We ran r2SCAN+U on CuNi2O12Sr2V3(001) (C2/c, no. 15) (on: cation) (remark: with the H2O split) and found that its E_ads (H2O, metal/metalloid ion site) is -2.66 eV and its relative energy of adsorption ΔE_ad(CO) − ΔE_ad(H2O) at a surface metal or metalloid ion is 1.20 eV.

We ran r2SCAN on the (310) surface of YCrWO6 (Pna21) (on: cation) and found that its E_ads (H2O, metal/metalloid ion site) is -1.48 eV, its E_ads (NH3, metal/metalloid ion site) is -1.60 eV and its relative energy of adsorption ΔE_ad(H2O) − ΔE_ad(NH3) at a surface metal or metalloid ion is 0.12 eV.

When Mo2O7Sr(01-12) (R-3m, no. 166) is calculated with r2SCAN, the E_ads (H2O, metal/metalloid ion site) is -0.85 eV, the E_ads (NH3, metal/metalloid ion site) is -0.83 eV and the relative energy of adsorption ΔE_ad(H2O) − ΔE_ad(NH3) at a surface metal or metalloid ion is -0.02 eV.

When the (001) surface of K4Ba10CuNb15O50 (P2/m) (on: cation) is calculated with r2SCAN, the E_ads (H2O, metal/metalloid ion site) is -0.70 eV, the E_ads (NH3, metal/metalloid ion site) is -1.27 eV and the relative energy of adsorption ΔE_ad(H2O) − ΔE_ad(NH3) at a surface metal or metalloid ion is 0.56 eV.

We ran r2SCAN on MnO10Ti4(211) (I41/a, no. 88) (on: cation) and found that its E_ads (H2O, metal/metalloid ion site) is -1.02 eV, its E_ads (NH3, metal/metalloid ion site) is -1.49 eV and its relative energy of adsorption ΔE_ad(H2O) − ΔE_ad(NH3) at a surface metal or metalloid ion is 0.47 eV.

We ran r2SCAN+U on O8Sc2V3(010) (P-1, no. 2) and found that its E_ads (H2O, metal/metalloid ion site) is -1.36 eV, its E_ads (NH3, metal/metalloid ion site) is -1.48 eV and its relative energy of adsorption ΔE_ad(H2O) − ΔE_ad(NH3) at a surface metal or metalloid ion is 0.11 eV.

We ran r2SCAN+U on the (01-12) surface of ScTiO3 (R-3) and found that its E_ads (H2O, metal/metalloid ion site) is -1.28 eV, its E_ads (NH3, metal/metalloid ion site) is -1.20 eV and its relative energy of adsorption ΔE_ad(H2O) − ΔE_ad(NH3) at a surface metal or metalloid ion is -0.08 eV.

When the (201) surface of TiO2 (C2/m) (on: cation) is calculated with r2SCAN+U, the E_ads (H2O, metal/metalloid ion site) is -0.88 eV, the E_ads (NH3, metal/metalloid ion site) is -1.12 eV and the relative energy of adsorption ΔE_ad(H2O) − ΔE_ad(NH3) at a surface metal or metalloid ion is 0.24 eV.

We ran r2SCAN+U on Mo3O12V2(100) (C2/c, no. 15) (on: cation) and found that its E_ads (H2O, metal/metalloid ion site) is -1.15 eV, its E_ads (NH3, metal/metalloid ion site) is -1.66 eV and its relative energy of adsorption ΔE_ad(H2O) − ΔE_ad(NH3) at a surface metal or metalloid ion is 0.51 eV.

We ran r2SCAN+U on the (110) surface of Ti4W6O25 (Cmcm) (on: cation) and found that its E_ads (H2O, metal/metalloid ion site) is -1.31 eV, its E_ads (NH3, metal/metalloid ion site) is -1.91 eV and its relative energy of adsorption ΔE_ad(H2O) − ΔE_ad(NH3) at a surface metal or metalloid ion is 0.61 eV.

We ran r2SCAN+U on titanium borate(10-1) (C2/c, no. 15) (on: cation) and found that its E_ads (H2O, metal/metalloid ion site) is -1.27 eV, its E_ads (NH3, metal/metalloid ion site) is -1.34 eV and its relative energy of adsorption ΔE_ad(H2O) − ΔE_ad(NH3) at a surface metal or metalloid ion is 0.08 eV.

When the (001) surface of Sr2LaCuNi2Te2O12 (P21) (on: cation) is calculated with r2SCAN+U, the E_ads (H2O, metal/metalloid ion site) is -1.33 eV.